Computed values

Within r2SCAN+rVV10, the silver iridium chloride AgIrCl6 in C2 is found to have a m*_DOS,h of 6.9 m₀, a NV (300 K) of 4.6e+20 cm⁻³ and an energy separation to the next valence band of the same spin of 0.02 eV. Within r2SCAN+rVV10, C10H11CoNO8 in P2_1 is found to have a m*_DOS,h of 10 m₀, a NV (300 K) of 8.4e+20 cm⁻³ and an energy separation to the next valence band of the same spin of 0.18 eV. Within r2SCAN+rVV10, Br2ORu in Immm is found to have a m*_DOS,h of 1.8 m₀, a NV (300 K) of 5.8e+19 cm⁻³ and an energy separation to the next valence band of the same spin of 0.04 eV. Within r2SCAN+rVV10, N5Rb in Pmmn is found to have a m*_DOS,h of 3.7 m₀, a NV (300 K) of 1.8e+20 cm⁻³ and a splitting of the top two valence bands of 0.00 eV. CaBi2F12 in P-1 was studied in r2SCAN+rVV10, where its m*_DOS,h equals 29 m₀, its NV (300 K) equals 3.9e+21 cm⁻³ and its splitting of the top two valence bands equals 0.00 eV. Within r2SCAN+rVV10, BiGaS3 in Ama2 is found to have a m*_DOS,h of 2.5 m₀, a NV (300 K) of 1e+20 cm⁻³ and a splitting of the top two valence bands of 0.16 eV. CoO4Te in P2/m was studied in r2SCAN+U+rVV10, where its m*_DOS,h equals 6.9 m₀, its NV (300 K) equals 4.6e+20 cm⁻³ and its energy separation to the next valence band of the same spin equals 0.69 eV. F8Sb2Zn in C2/m was studied in r2SCAN+rVV10, where its m*_DOS,h equals 6.3 m₀, its NV (300 K) equals 4e+20 cm⁻³ and its splitting of the top two valence bands equals 0.23 eV.